{"formula": "a-HfO₂ (6.7 OH/nm²)", "case": "surface Hf atom (bonded to 6 O, and to N of the adsorbate; 3.3 Å below the adsorbate-free surface's top heavy atom) beside intact adsorbed NF3, adsorbed at an areal density of 0.84/nm²", "xc": "r²SCAN ΔSCF on r²SCAN+rVV10 geometries", "remark": "its lab check passed, but had no case like this; one small patch, and a learned potential made the glass; less sure for a transition metal in a compound", "core-level Hf 4f7/2 binding-energy shift (relative to the substrate's own line) [eV]": 0.27, "initial-state part of the Hf 4f7/2 shift (relative to the substrate's own line) [eV]": 0.17, "final-state (screening) part of the Hf 4f7/2 shift (relative to the substrate's own line) [eV]": 0.10}
{"formula": "silanol-terminated SiO₂ (α-cristobalite, (101) face) with 4.9 single ≡Si–OH sites per nm²", "case": "Hf atom (in C6H18HfMgN3O; bonded to O and 3 N) of the adsorbed product of the step Mg-O-H* + Hf(NMe2)4 → Mg-O-Hf(NMe2)3* + HNMe2 (earlier: MgCp2 binds at O-H and loses Cp as CpH, then H2O replaces the grafted group's Cp with OH, releasing CpH), adsorbed at an areal density of 0.61/nm²", "xc": "PBEsol ΔSCF on r²SCAN+rVV10 geometries", "remark": "not checked against measurements; the product may have lower forms; less sure for a transition metal in a compound", "core-level Hf 4f7/2 binding-energy shift (relative to Hf bonded to 4 N in gaseous Hf(NMe2)4) [eV]": 0.69}
{"formula": "β-Si3N4(0001) with 6.0 NH2 and 6.0 NH per nm²", "case": "Hf atom (in C4H15HfN4; bonded to 3 N, and to 2 N of the surface) of the adsorbed product of the step N-Hf(NMe2)3* + N2H4 → N-Hf(NMe2)2(NHNH2)* + HNMe2 (earlier: Hf(NMe2)4 binds at N-H and loses NMe2 as HNMe2), coverage 0.67 per nm²", "xc": "r²SCAN ΔSCF on r²SCAN+rVV10 geometries", "remark": "not checked against measurements; the product may have lower forms; less sure for a transition metal in a compound", "core-level Hf 4f7/2 binding-energy shift (relative to Hf bonded to 4 N in gaseous Hf(NMe2)4) [eV]": -1.12, "initial-state part of the Hf 4f7/2 shift (relative to Hf bonded to 4 N in gaseous Hf(NMe2)4) [eV]": -0.25, "final-state (screening) part of the Hf 4f7/2 shift (relative to Hf bonded to 4 N in gaseous Hf(NMe2)4) [eV]": -0.87}